{"formula": "AlB6N4P3", "sg": "Cm", "xc": "LAK", "remark": "doubtful", "density of states within about 0.4 eV of the Fermi energy [states/eV per atom]": 0.081}
{"formula": "HfZrTa2Te8", "sg": "P2/m", "xc": "r²SCAN+D3(BJ)", "atomic volume [Å3/atom]": 28.7}
{"formula": "Ti2TaCu3", "sg": "P3m1", "case": "at 10 GPa", "xc": "DFT-PBEsol", "density of states within about 0.2 eV of the Fermi energy [states/eV per atom]": 0.986}
{"formula": "sodium magnesium antimonide (NaMgSb)", "sg": "P4/nmm", "case": "biaxially strained by -2.4% in the (001) plane", "xc": "PBE0@PBE", "calculated smallest valence-to-conduction band gap at the same k-point [eV]": 2.369}
{"formula": "Co-Mn compound CoMn", "sg": "P-6m2", "xc": "SevenNet-l3i5 (machine-learned potential)", "E_f [eV atom⁻¹]": -0.07}
{"formula": "arsenic(III) sulfide", "case": "free-standing 2D crystal", "xc": "PET-MAD-S 1.6 (machine-learned potential)", "remark": "doubtful: it relaxed to a cell whose proportions differ from the given one's by over 8%; without LO-TO splitting", "highest-frequency Γ mode without LO–TO splitting [cm-1]": 391}
{"formula": "cesium lutetium titanium oxide (CsLuTi2O6)", "sg": "Amm2", "xc": "AM05", "remark": "doubtful: it includes the strain energy of another functional's geometry", "E_f [eV atom⁻¹]": -2.96}
{"formula": "BaO", "sg": "P4/nmm", "xc": "GW (G0W0 from PBE)", "calculated E_gap [eV]": 4.64, "measured": "BaO (Fm-3m): band gap = 4.2 eV (single crystal)"}